Calculated properties

r²SCAN on HSE06 geometries run on monoclinic HfO2 (P21/c), interstitial H next to interstitial N, charge +1, spin 1/2, about C1 symmetry, nucleus: O with 3 Hf at 2.05 to 2.16 Å, 2.4 Å from the atom with the most spin (remark: this charge is never the stable one; in a test radical the isotropic part was over 25% off the all-electron value) finished: isotropic hyperfine parameter a for ¹⁷O = -26.6 MHz, axial component of the ¹⁷O hyperfine tensor, (A∥ − A_iso)/2 = -17.7 MHz
DD-PBE0 on HSE06 geometries run on baddeleyite (zirconia), iron-on-zirconium substitution (FeZr), charge +1, spin 5/2, about C1 symmetry, nucleus: O with 1 Fe at 1.87 Å and 2 Zr at 2.11 Å, 1.87 Å from the atom with the most spin finished: isotropic hyperfine parameter a for ¹⁷O = -2.98 MHz, axial component of the ¹⁷O hyperfine tensor, (A∥ − A_iso)/2 = 3.24 MHz, nuclear quadrupole coupling constant of ¹⁷O = -5.14 MHz, Voronoi atomic spin population ρ = 0.011 electrons
DD-PBE0 on HSE06 geometries run on alpha-quartz SiO2 (P3221), F on O's site next to a vacancy of O, charge 0, spin 1/2, about C1 symmetry, nucleus: O with 2 Si at 1.62 to 1.65 Å, 1.65 Å from the atom with the most spin, the lower in isotropic coupling's size of 2 such finished: isotropic hyperfine parameter a for ¹⁷O = -13.4 MHz, axial component of the ¹⁷O hyperfine tensor, (A∥ − A_iso)/2 = -10.9 MHz, nuclear quadrupole coupling constant of ¹⁷O = -4.97 MHz, Voronoi atomic spin population ρ = 0.061 electrons
PBEsol on HSE06 geometries run on alpha-alumina, hydrogen-magnesium pair (H_{i}–Mg_{Al}), charge +1, spin 1/2, about C1 symmetry, nucleus: O with 3 Al at 1.88 to 1.99 Å, with the most spin (remark: this charge is never the stable one) finished: isotropic hyperfine parameter a for ¹⁷O = -26.4 MHz, axial component of the ¹⁷O hyperfine tensor, (A∥ − A_iso)/2 = -87.6 MHz, nuclear quadrupole coupling constant of ¹⁷O = -7.88 MHz, Voronoi atomic spin population ρ = 0.568 electrons
r²SCAN on HSE06 geometries run on wurtzite ZnO (P63mc), In on Zn's site next to a vacancy of Zn, charge +1, spin 1, about Cs symmetry, nucleus: O with 3 Zn at 2.00 to 2.02 Å, with the most spin, mean of 2 alike (remark: in a test radical the isotropic part was over 25% off the all-electron value) finished: isotropic hyperfine parameter a for ¹⁷O = -35.7 MHz, axial component of the ¹⁷O hyperfine tensor, (A∥ − A_iso)/2 = -42.5 MHz
PBEsol on HSE06 geometries run on ordered Hf0.5Zr0.5O2 (Pc, monoclinic), iron-on-hafnium substitution (FeHf), polar orthorhombic phase, Hf and Zr in alternate (001) planes, charge -1, spin 5/2, about C1 symmetry, nucleus: O with 1 Hf at 2.02 Å, 1 Fe at 2.07 Å and 1 Zr at 2.12 Å, 2.07 Å from the atom with the most spin finished: isotropic hyperfine parameter a for ¹⁷O = -10.7 MHz, axial component of the ¹⁷O hyperfine tensor, (A∥ − A_iso)/2 = -2.62 MHz, nuclear quadrupole coupling constant of ¹⁷O = 1.67 MHz, Voronoi atomic spin population ρ = 0.123 electrons
DD-PBE0 on HSE06 geometries run on IGZO (InGaZnO4) (P2/m, monoclinic), nitrogen-nitrogen pair (NO–NO), Ga and Zn ordered in rows, charge +3, spin 1/2, on the O site with 2 Ga and 2 Zn at a mean 1.99 Å and the O site with 1 Ga and 3 In at a mean 2.15 Å, about Cs symmetry, nucleus: O with 2 Ga at 1.83 to 1.89 Å and 2 Zn at 2.12 to 2.13 Å, 4.02 Å from the atom with the most spin finished: isotropic hyperfine parameter a for ¹⁷O = -4.42 MHz, axial component of the ¹⁷O hyperfine tensor, (A∥ − A_iso)/2 = -2.90 MHz, nuclear quadrupole coupling constant of ¹⁷O = -2.78 MHz, Voronoi atomic spin population ρ = 0.015 electrons
r²SCAN on HSE06 geometries run on rutile (titanium dioxide), hydrogen-hydrogen pair (H_{i}–H_{i}), charge +1, spin 1/2, about C1 symmetry, nucleus: O with 3 Ti at 1.87 to 2.03 Å, 2.03 Å from the atom with the most spin (remark: this charge is never the stable one; in a test radical the isotropic part was over 25% off the all-electron value) finished: isotropic hyperfine parameter a for ¹⁷O = 3.74 MHz, axial component of the ¹⁷O hyperfine tensor, (A∥ − A_iso)/2 = -2.04 MHz
r²SCAN on HSE06 geometries run on magnesium oxide (MgO) (Fm-3m, cubic), phosphorus-on-oxygen substitution (PO), charge +1, spin 1, about D3d symmetry, nucleus: O with 6 Mg at 2.10 to 2.16 Å, 2.96 Å from the atom with the most spin, mean of 6 alike (remark: in a test radical the isotropic part was over 25% off the all-electron value) finished: isotropic hyperfine parameter a for ¹⁷O = -14.3 MHz, axial component of the ¹⁷O hyperfine tensor, (A∥ − A_iso)/2 = -6.76 MHz